DFT results

r²SCAN+rVV10 run on wurtzite Al0.67Sc0.33N with Mg on 8.33% of the cation sites and Ti on 8.33% of the cation sites, stress-free, one quasi-random Al24Sc16Ti4Mg4N48 cell finished: mean in-plane Born effective charge of Mg (plane normal to c) = 1.88 e, mean BEC of Mg along c = 2.11 e, mean in-plane Born effective charge of N (plane normal to c) = -2.81 e, mean BEC of N along c = -3.02 e
r²SCAN+rVV10 run on Mg-substituted polar orthorhombic HfO₂ with Mg on 9.38% of cation sites and 4.69% of the O sites vacant to compensate it, zero external stress, random alloy modelled by one Hf₂₉Mg₃O₆₁ SQS finished: average Born effective charge of Mg = 2.27 e, average Born effective charge of Hf = 5.10 e, average Born effective charge of O = -2.54 e
r²SCAN+rVV10 run on monoclinic (P21/c) Hf0.5Zr0.5O2 with Mg on 3.12% of the cation sites and compensating vacancies on 1.56% of the O sites, clamped to the polar phase's (001) plane at 0% biaxial strain, in its own lowest orientation, one quasi-random Zr16Hf15MgO63 cell finished: average Born effective charge of Mg = 2.26 e, average Born effective charge of Hf = 5.14 e, average Born effective charge of Zr = 5.23 e, average Born effective charge of O = -2.59 e
r²SCAN+rVV10 run on monoclinic (P21/c) Hf0.5Zr0.5O2 with Mg on 3.12% of the cation sites and W on 3.12% of the cation sites, stress-free, one quasi-random Hf15Zr15MgWO64 cell finished: average Born effective charge of Mg = 2.38 e, average Born effective charge of Hf = 5.20 e, average Born effective charge of Zr = 5.26 e, average Born effective charge of W = 6.74 e, average Born effective charge of O = -2.59 e
r²SCAN+rVV10 run on Mg-substituted polar orthorhombic Hf₀.₅Zr₀.₅O₂ with Mg on 6.25% of cation sites and 3.12% of the O sites vacant to compensate it, (001) film, εxx = εyy = +2%, single SQS cell (Hf₁₅Zr₁₅Mg₂O₆₂) finished: average Born effective charge of Mg = 2.28 e, average Born effective charge of Hf = 5.17 e, average Born effective charge of Zr = 5.26 e, average Born effective charge of O = -2.60 e
r²SCAN+rVV10 run on Mg-substituted polar orthorhombic HfO₂ with Mg on 6.25% of cation sites and 3.12% of the O sites vacant to compensate it, zero external stress, random alloy modelled by one Hf₃₀Mg₂O₆₂ SQS finished: average Born effective charge of Mg = 2.26 e, average Born effective charge of Hf = 5.13 e, average Born effective charge of O = -2.56 e
r²SCAN+rVV10 run on wurtzite ZnO with 66.7% Mg on the cation sublattice, (0001) film, εxx = εyy = -2%, single SQS cell (Mg₃₂Zn₁₆O₄₈) finished: mean in-plane Born effective charge of Mg (plane normal to c) = 1.85 e, mean BEC of Mg along c = 1.91 e, mean in-plane Born effective charge of Zn (plane normal to c) = 1.92 e, mean BEC of Zn along c = 2.00 e, mean in-plane Born effective charge of O (plane normal to c) = -1.87 e, mean BEC of O along c = -1.94 e
r²SCAN+rVV10 run on P21/c HfO₂ with 3.12% of the cations replaced by Mg, charge-balanced by O vacancies at 1.56% site concentration, εxx = εyy = -2% referred to the polar phase's (001) plane, this phase's own lowest-energy orientation, one SQS realization, Hf₃₁MgO₆₃ finished: average Born effective charge of Mg = 2.26 e, average Born effective charge of Hf = 5.11 e, average Born effective charge of O = -2.55 e
r²SCAN+rVV10 run on Mg-substituted polar orthorhombic HfO₂ with Mg on 6.25% of cation sites and 3.12% of the O sites vacant to compensate it, (001) film, εxx = εyy = +2%, single SQS cell (Hf₃₀Mg₂O₆₂) finished: average Born effective charge of Mg = 2.26 e, average Born effective charge of Hf = 5.13 e, average Born effective charge of O = -2.55 e
r²SCAN+rVV10 run on wurtzite AlN with Mg on 12.5% of the cation sites and Zr on 12.5% of the cation sites, with the dopants filling adjacent basal planes in turn, stress-free, Al36Mg6Zr6N48 cell finished: mean in-plane Born effective charge of Mg (plane normal to c) = 1.95 e, mean BEC of Mg along c = 1.65 e, mean in-plane Born effective charge of Al (plane normal to c) = 2.55 e, mean BEC of Al along c = 2.83 e, mean in-plane Born effective charge of Zr (plane normal to c) = 3.98 e, mean BEC of Zr along c = 3.36 e
r²SCAN+rVV10 run on wurtzite Al₀.₇₅Sc₀.₂₅N alloyed with Mg and Zr at 8.33% and 8.33% of the cation sites, respectively, zero external stress, random alloy modelled by one Al₂₈Sc₁₂Zr₄Mg₄N₄₈ SQS finished: mean in-plane Born effective charge of Mg (plane normal to c) = 1.89 e, mean BEC of Mg along c = 2.04 e, mean in-plane Born effective charge of N (plane normal to c) = -2.77 e, mean BEC of N along c = -2.97 e
r²SCAN+rVV10 run on Mg-substituted polar orthorhombic ZrO₂ with Mg on 3.12% of cation sites and 1.56% of the O sites vacant to compensate it, (111) film, εxx = εyy = +1%, single SQS cell (Zr₃₁MgO₆₃) finished: average Born effective charge of Mg = 2.28 e, average Born effective charge of Zr = 5.34 e, average Born effective charge of O = -2.66 e